DFT results

crystal  case  method  breaking C–C bond length in the transition state [Å]  abs(ν_imag) at the TS, rigid slab [1/cm]  Q_ads^TS (Bader, net) [e]  zero-point vibrational energy correction to the forward reaction barrier [eV]
elementary step CH3C(CH2)N* → CH3CN* + CH2* over the Si termination of CoSi2(111) in the presence of preadsorbed cobalt (2.7 atoms/nm²)  slab cell with a surface area of 1.12 nm²  rev-vdW-DF2  2.05  261  -1.39  -0.09